Computed values

Q: What does HSE06 on r2SCAN geometries give for an interstitial K in organosilicate glass (SiCOH) with a methyl-to-Si ratio of 1 (Fermi level at mid-gap) (remark: not checked against measurements; the glass is a bond-switching model)?
A: The most stable charge state is 1 e.

Task: estimate the HSE06 on r2SCAN geometries result for an extra Zn atom in hydrogenated amorphous silicon carbonitride (SiCN:H) with 21% H (Fermi level at mid-gap) (remark: not checked against measurements; the glass is a bond-switching model; no lower charge was tried; the guest binds to a flaw of the glass in some cells).
Answer: most stable charge state 0.00 e

Task: estimate the PBEsol on r2SCAN geometries result for an extra Al atom in phosphosilicate glass with one P to eight Si (Fermi level at mid-gap) (remark: not checked against measurements; the glass is a bond-switching model).
Answer: most stable charge state 1 e

Task: estimate the PBEsol on r2SCAN geometries result for an extra Ca atom in amorphous Ta2O5 (Fermi level at mid-gap) (remark: not checked against measurements; a learned potential made the glass).
Answer: most stable charge state 2 e

Q: What does r2SCAN+rVV10 on r2SCAN geometries give for an excess Mo atom in a SiC:H dielectric with 42% H (Fermi level at mid-gap) (remark: not checked against measurements; the glass is a bond-switching model; no lower charge was tried)?
A: The most stable charge state is 0.00 e.

Task: estimate the PBEsol on r2SCAN geometries result for an extra Rh atom in fluorosilicate glass (SiOF) with 7% F (Fermi level at mid-gap) (remark: not checked against measurements; the glass is a bond-switching model).
Answer: most stable charge state 0.00 e

Q: What does HSE06 on r2SCAN geometries give for arsenic replacing germanium at the Shockley partial of 30° character in Ge (space group Fd-3m) (Burgers vector 1/6⟨112⟩, line along ⟨110⟩, glide plane (111), core structure: glide set, with its core atoms paired along the line, one defect per 16.1 Å of line) (remark: not checked against measurements; an electronic state is unsure)?
A: The most stable charge state (at the core, Fermi level at mid-gap) is 1 e and the most stable charge state (in the bulk, Fermi level at mid-gap) is 1 e.

Q: What does HSE06 on r2SCAN geometries give for an extra Li atom in hydrogenated amorphous silicon carbide (SiC:H) with 42% H (Fermi level at mid-gap) (remark: not checked against measurements; the glass is a bond-switching model)?
A: The most stable charge state is 1 e.

Task: estimate the HSE06 on r2SCAN geometries result for 30° Shockley partial dislocation with an H interstitial in Si (space group Fd-3m) (Burgers vector 1/6⟨112⟩, line along ⟨110⟩, glide plane (111), core structure: glide set, with its core atoms paired along the line, one defect per 15.4 Å of line) (remark: not checked against measurements).
Answer: most stable charge state (at the core, Fermi level at mid-gap) 1 e, most stable charge state (in the bulk, Fermi level at mid-gap) 1 e, transition level above the bulk valence band (+1/0, at the core) 0.69 eV, transition level above the bulk valence band (0/-1, at the core) 0.87 eV and transition level above the bulk valence band (+1/-1, in the bulk) 0.81 eV

Q: What does r2SCAN give for an additional zinc atom in the amorphous MgAl2O4 matrix (Fermi level at mid-gap) (remark: not checked against measurements; a learned potential made the glass)?
A: The most stable charge state is 2 e.

Q: What does HSE06 on r2SCAN geometries give for Be_In at the P core of the 90° Shockley partial dislocation in InP (space group F-43m) (Burgers vector 1/6⟨112⟩, line along ⟨110⟩, glide plane (111), core structure: glide set, with the double-period reconstruction, one defect per 16.7 Å of line) (remark: not checked against measurements)?
A: The most stable charge state (at the core, Fermi level at mid-gap) is -1 e and the most stable charge state (in the bulk, Fermi level at mid-gap) is -1 e.

Task: estimate the r2SCAN+rVV10 on r2SCAN geometries result for one Ca interstitial in FSG (SiOF) with 7% F (Fermi level at mid-gap) (remark: not checked against measurements; the glass is a bond-switching model).
Answer: most stable charge state 2 e

Task: estimate the r2SCAN result for Li interstitial in hydrogenated amorphous silicon carbonitride (a-SiCN:H, 21 at.% H) (Fermi level at mid-gap) (remark: not checked against measurements; the glass is a bond-switching model; no lower charge was tried; the guest binds to a flaw of the glass in some cells; charge or spin leaves the guest in some cells).
Answer: most stable charge state 0.00 e

Task: estimate the HSE06 on r2SCAN geometries result for an interstitial Ge atom in amorphous hydrogenated silicon nitride, a-SiN:H, containing 20 at.% H (Fermi level at mid-gap) (remark: not checked against measurements; the glass is a bond-switching model; no lower charge was tried; the guest binds to a flaw of the glass in some cells).
Answer: most stable charge state 0.00 e

Q: What does HSE06 on r2SCAN geometries give for fluorine replacing carbon at the silicon-core 90° Shockley partial basal dislocation in SiC (space group P63mc) (4H polytype, Burgers vector 1/3⟨1-100⟩, line along ⟨11-20⟩, glide plane (0001), core structure: glide set, with the double-period reconstruction, one defect per 12.3 Å of line) (remark: not checked against measurements)?
A: The most stable charge state (at the core, Fermi level at mid-gap) is 1 e, the most stable charge state (in the bulk, Fermi level at mid-gap) is 1 e, the transition level above the bulk valence band (+1/0, at the core) is 2.13 eV, the transition level above the bulk valence band (0/-1, at the core) is 2.42 eV, the transition level above the bulk valence band (+3/+1, in the bulk) is 1.12 eV and the transition level above the bulk valence band (+1/0, in the bulk) is 2.88 eV.

Q: What does r2SCAN give for an additional yttrium atom in the amorphous SiO2 matrix (Fermi level at mid-gap) (remark: not checked against measurements; a learned potential made the glass)?
A: The most stable charge state is 1 e.